We ran DFT-LDA on Ba-site co-substituted BaTiO3 perovskite (1 La + 1 Li, 8-f.u. cell) (lowest arrangement found, stress-free, space group P4mm, pseudocubic axes a ≤ b ≤ c) (remark: the same calculation in PBEsol on the r2SCAN+rVV10 structure missed its lab check) and found that its ε∞ along a is 6.45, its optical dielectric constant along the b axis is 6.45 and its clamped-ion dielectric constant in the c direction is 5.90.
We ran rev-vdW-DF2 on r2SCAN+rVV10 geometries on one NO molecule on monolayer h-BN (free-standing) with a bicyclic 10-atom pore, one H on each of its 8 edge atoms (the relaxed defect's two sides differ, and one is called the upper) (remark: r2SCAN+rVV10 missed its lab check on the few such cases measured) and found that its adsorption energy (in its physisorption well on the way out below, negative if bound) is -0.147 eV and its adsorption energy (in its physisorption well on the upper side on the way in, negative if bound) is -0.146 eV.
We ran rev-vdW-DF2 on an adlayer of EtCp on Al-terminated Ni2Al3(10-11) (1.21 nm² cell) (remark: not checked against measurements) and found that its average formation energy per adsorbate with respect to CH4 and H2 gases, 0.8 adsorbates/nm² is 5.29 eV, its average formation energy per adsorbate with respect to CH4 and H2 gases, 1.7 adsorbates/nm² is 5.42 eV, its average formation energy per adsorbate with respect to CH4 and H2 gases, 2.5 adsorbates/nm² is 5.55 eV, its average formation energy per adsorbate with respect to CH4 and H2 gases, 3.3 adsorbates/nm² is 5.91 eV and its average formation energy per adsorbate with respect to CH4 and H2 gases, 4.1 adsorbates/nm² is 6.20 eV.
We ran LAK on r2SCAN geometries on a Zn atom (bonded to 4 O at 1.91 to 2.11 Å) in amorphous In-Ga-Zn-O (In:Ga:Zn = 1:4:1) (defect-free, quenched sample 8) (remark: such values missed their lab check; a learned potential made the glass) and found that its ⁶⁷Zn NQCC (C_Q) is -24.2 MHz.
We ran r2SCAN meta-GGA on an ordered alloy with Ru substituting for 1 of 16 Cu atoms in Cu in Fm-3m, No. 225 (neutral Cu15Ru cell of symmetry Im-3m, in tension along [110], other stresses relaxed) (remark: run without spin, though a magnetic state lies lower at the highest stress) and found that its transverse strain ε⊥ orthogonal to [001] and the load under an applied tensile strain of 1% is 0.2 %, its transverse strain ε⊥ orthogonal to [001] and the load under an applied tensile strain of 2.5% is 0.5 %, its transverse strain ε⊥ orthogonal to [001] and the load under an applied tensile strain of 5% is 1.1 %, its transverse strain ε⊥ orthogonal to [001] and the load under an applied tensile strain of 6.2% is 1.6 %, its transverse strain ε⊥ orthogonal to [001] and the load under an applied tensile strain of 6.8% is 1.9 % and its transverse strain ε⊥ orthogonal to [001] and the load under an applied tensile strain of 7.5% is 2.2 %.
When an N vacancy (charge +3; 5.3 Å into the amorphous Si3N4 from the interface at the N face (000-1) of GaN; nearest its centre are Si at 1.9 Å, N at 2.3 Å and N at 2.3 Å) in a stack of Si3N4 on the polar faces of GaN is calculated with PBEsol on HSE06 geometries (remark: atoms' shifts narrowly missed their lab check; one small model of the interface; includes a wider rearrangement of the stack), the initial-state Si 2p XPS shift produced by the defect at a single atomic site 1.9 Å from its center is 1.47 eV, the defect-induced initial-state N 1s binding-energy shift for one atom 2.3 Å from the defect center (lower-valued of 2 site types at that distance) is 0.25 eV, the change in N 1s binding energy on introducing the defect (initial-state model, single atom, higher in value of 2 kinds of site 2.3 Å from the defect centre) is 1.20 eV, the initial-state N 1s XPS shift produced by the defect at a single atomic site 2.6 Å from its center is 1.12 eV, the initial-state Si 2p XPS shift produced by the defect at a single atomic site 2.7 Å from its center is 0.41 eV and the defect-induced initial-state N 1s binding-energy shift for one atom 2.8 Å from the defect center (lower-valued of 2 site types at that distance) is 0.64 eV.
We ran GGA-PBEsol on the band of the C-H stretch of CH2 bonded to C and N (mixed with the symmetric C-H stretch of CH3 bonded to N; the lower in wavenumber of 2 such; 2 modes per cell) at the reacting site before the step N-Hf(NH2)(NEtMe)2* + NH3 → N-Hf(NH2)2(NEtMe)* + HNEtMe (earlier: Hf(NEtMe)4 binds at N-H and loses NEtMe as HNEtMe, then NH3 replaces the grafted group's NEtMe with NH2, releasing HNEtMe) on β-Si3N4(0001) with 6.0 NH2/nm² and 6.0 NH/nm² (1.5 nm² cell) (remark: such values missed their lab check in r2SCAN+rVV10) and found that its harmonic band position averaged over modes with intensities as weights is 2832 cm⁻¹.
When a free-standing (001) slab, 1.14 nm thick, of TaP in I41md, No. 109 (8 atomic layers, unlike faces with the top one Ta-terminated, with 9 Cl atoms/nm² adsorbed in an ordered layer on the top face, 300 K, current along the less conductive in-plane <100> axis) is calculated with PBEsol on rescaled r2SCAN geometries (remark: not checked against measurements; for the clean film: functionals differ widely on its moments), the ballistic conductance normalized to the clean-film value in the same crystallographic direction is 0.583.
We ran HSE06 ΔSCF on r2SCAN+rVV10 geometries on a Si atom (in H3OSi; bonded to 2 H and O, and to 2 O of the surface) of the adsorbed product of the step O-SiH2(NEt2)* + H2O → O-SiH2(OH)* + HNEt2 (earlier: SiH2(NEt2)2 binds at O-H and loses NEt2 as HNEt2) on hydroxylated monoclinic HfO2(-111), with 2.3 terminal OH and 2.3 bridging OH per nm² (coverage 0.76 per nm²) (remark: not checked against measurements; the product may have lower forms) and found that its Si 2p3/2 core-level binding-energy shift relative to Si bonded to 2 H and 2 N in gaseous SiH2(NEt2)2 is 0.56 eV.
We ran r2SCAN ΔSCF on r2SCAN+rVV10 geometries on a C atom (in C2H5S; bonded to 3 H and C) of reacted EtSH (split into C2H5S (on Y) and H (on O)) on bare (111) surface of cubic bixbyite Y2O3 (coverage 0.52 per nm²) (remark: its lab check passed, but had no case like this; other products may be lower) and found that its C 1s core-level binding energy (CLBE, from the surface's pre-adsorption vacuum level, aligned to one measured peak) is 289.78 eV.
When a Ga atom (bonded to 3 N at 1.96 to 2.00 Å; 1.9 Å from the defect's centre; 3.5 Å into the Al0.25Ga0.75N from the interface at the N face (000-1) of GaN) at an N vacancy (charge 0; spin moment 1 μB; 4.1 Å into the Al0.25Ga0.75N from the interface at the N face (000-1) of GaN) in a stack of Al0.25Ga0.75N grown pseudomorphically on GaN(0001) is calculated with HSE06 ΔSCF (remark: atoms' shifts narrowly missed their lab check; one small model of the interface; the alloy is an ordered stand-in; the mean of any spin-split line), the Ga 2p chemical shift relative to the same atom in the absence of the defect is -0.29 eV.
When Ir_Al in wurtzite AlN in P63mc, No. 186 (net spin 0 μB at charge +2 and 1 μB at charge +1) is calculated with DD-r2SCAN (remark: such barriers missed their lab check, and real ones can be far lower), the ΔEb for hole capture, q = +1 (classical, from potential energy curves along the configuration coordinate) is 0.54 eV and the Marcus barrier for hole capture in charge state +1 is 0.44 eV.